Computed values

According to r²SCAN on r²SCAN+rVV10 geometries, one CO molecule in OSG network (SiCOH) of composition Si$_{30}$C$_{10}$O$_{55}$H$_{30}$ with a third as many CH3 groups as silicon atoms (most favorable site in one cell, center to nearest glass atom 2.81 Å before insertion, shortest contact after insertion 2.87 Å for C–H) (remark: not checked against measurements; the glass is a bond-switching model) has a solution energy (relative to the free gas, negative if bound) of -0.07 eV. According to PBEsol on r²SCAN geometries, substitutional Sn on the N site in ZrN (zirconium nitride) [Fm$\bar{3}$m] (remark: not checked against measurements) has a heat of solution of tin (references: bulk Sn, N$_2$) of 10.09 eV. At the DD-PBE0 on r²SCAN geometries level, an extra Ru atom in amorphous La2Si2O7 (charge -1, Fermi level at mid-gap, mean over cells' lowest sites) (remark: not checked against measurements; a learned potential made the glass) shows a solution energy referenced to the isolated Ru atom of -0.32 eV. At the RPBE on r²SCAN geometries level, substitutional Ge on the Ni site in NiSi (nickel silicide) [Pnma] (rich limits from the elemental reference phases or the onset of spontaneous vacancy formation, neglecting secondary compound phases) (remark: not checked against measurements) shows a dissolution energy of Ge from bulk Ge (Ni-rich) of 3.35 eV and a dissolution energy of Ge from bulk Ge (Si-rich) of 2.43 eV. According to r2SCAN, Cl at a vacancy trap site in Ir [Fm$\bar{3}$m] (Cl neighboring 9 Ir, incl. vacancy formation, μ_Cl from HCl with H$_2$ as product) (remark: not checked against measurements) has a solution energy without ZPE correction of 5.37 eV and a dissolution energy including zero-point vibrational energy of 5.36 eV. According to PBE0-D3(BJ) on r²SCAN+rVV10 geometries, one Xe atom in Si$_{46}$N$_{32}$C$_{26}$H$_{28}$ model of a-SiCN:H at 21 at% H (most favorable site in one cell, center to nearest glass atom 2.35 Å before insertion, shortest contact after insertion 2.54 Å for Xe–H) (remark: not checked against measurements; the glass is a bond-switching model) has a solution energy (relative to the free gas, negative if bound) of 0.07 eV. At the r2SCAN level, Cl at a vacancy trap on the Ni sublattice of NiAl intermetallic [Pm$\bar{3}$m] (Cl coordinated by 8 Al and 6 Ni, vacancy formation energy included, Cl referenced to Cl$_2$ gas and removed Ni to elemental Ni) (remark: not checked against measurements) shows a solution energy without ZPE correction of 3.76 eV and a dissolution energy including zero-point vibrational energy of 3.77 eV. According to DD-PBE0 on r²SCAN geometries, aluminum interstitial in amorphous MgAl$_2$O$_4$ (defect charge +3, E$_F$ at mid-gap, mean over cells (lowest-energy site in each)) (remark: not checked against measurements; a learned potential made the glass) has a solution energy referenced to the isolated Al atom of -6.58 eV. According to PBEsol on r²SCAN geometries, substitutional Si on the N site in Ta$_4$N$_5$ (tantalum nitride) [I4/m] (lowest-energy inequivalent site) (remark: not checked against measurements) has a heat of solution of silicon (references: bulk Si, N$_2$) of 4.88 eV. According to r²SCAN on r²SCAN+rVV10 geometries, one H2 molecule in amorphous-phase Al$_2$O$_3$ (most favorable site in one cell, center to nearest glass atom 2.5 Å before insertion, shortest contact after insertion 2.28 Å for H–O) (remark: not checked against measurements; a learned potential made the glass) has a solution energy (relative to the free gas, negative if bound) of 0.29 eV. At the RPBE on rescaled r²SCAN geometries level, He at a vacancy trap on the Ta sublattice of TaN (tantalum nitride) [P$\bar{6}$m2] (He coordinated by 6 N and 8 Ta, vacancy formation energy included, He referenced to He gas and removed Ta to elemental Ta) (remark: not checked against measurements) shows a solution energy without ZPE correction of 4.28 eV and a solution energy including r2SCAN zero-point energy of 4.38 eV. According to PBEsol on r²SCAN geometries, ruthenium interstitial in amorphous Si$_3$N$_4$ (defect charge +3, E$_F$ at mid-gap, mean over cells (lowest-energy site in each)) (remark: not checked against measurements; a learned potential made the glass; the guest binds to a flaw of the glass in some cells) has a formation energy in the Ru-rich limit (bulk Ru reference) of 5.47 eV and a solution energy referenced to the isolated Ru atom of -2.30 eV. At the optB86b-vdW on r²SCAN geometries level, interstitial Ru in TaSi$_2$ (tantalum silicide) [P6$_2$22] (remark: not checked against measurements) shows a Ru defect formation energy (reference: elemental bulk Ru) of 2.65 eV. According to r2SCAN, interstitial Pt in TiAlN$_2$ (titanium aluminum nitride) [I4$_1$/amd] (ordered alloy) (remark: not checked against measurements) has a Pt defect formation energy (reference: elemental bulk Pt) of 9.55 eV. At the r²SCAN+rVV10 level, one NO molecule in Si$_{32}$C$_{16}$O$_{48}$H$_{32}$ model of organosilicate glass (SiCOH) in which one bridge in four is CH$_2$ (most favorable site in one cell, center to nearest glass atom 2.93 Å before insertion, shortest contact after insertion 2.76 Å for N–O) (remark: not checked against measurements; the glass is a bond-switching model; the search can miss sites where the gas takes an electron or reacts) shows a solution energy (relative to the free gas, negative if bound) of -0.36 eV and a ΔZPE of dissolution of 0.03 eV. At the rev-vdW-DF2 on r²SCAN+rVV10 geometries level, one Kr atom in amorphous SiO2 (at one cell's lowest site, centred 3.05 Å from the nearest atom of the undisturbed glass, closest contact Kr to O 3.13 Å) (remark: not checked against measurements; a learned potential made the glass) shows a solution energy (relative to the free gas, negative if bound) of -0.11 eV.